DFT results

| compound | symmetry | expt. | theory | result |
|---|---|---|---|---|
| CaAmV2O8 | I-4m2 | - | r²SCAN | energy above the convex hull 8 meV/atom; cohesive energy of the solid 5.93 eV/atom; theoretical density 5.25 g/cm^3; formation enthalpy with spin-orbit coupling -2.927 eV/atom |
| orthorhombic Ag5La6Sc | No. 65 | - | r²SCAN | absorption cross section per particle volume (C_abs/V) for a small sphere immersed in water, 400 to 700 nm 25 μm²/μm³; absorption cross section per particle volume (C_abs/V) for a small sphere immersed in water, 700 to 1350 nm 5.7 μm²/μm³ |
| monoclinic F7Na3U | No. 8 | F7Na3U (tetragonal, I4/mmm): density 4.49 g/cm³ | r2SCAN+U | energy above the convex hull 50 meV/atom; theoretical density 4.37 g/cm^3 |
| triclinic C13H15NO4 | No. 2 | - | r2SCAN+rVV10 | mean Bader effective charge Q_B of C 0.38 e; mean Bader effective charge Q_B of H 0.06 e; mean Bader effective charge Q_B of O -1.15 e; mean Bader effective charge Q_B of N -1.22 e |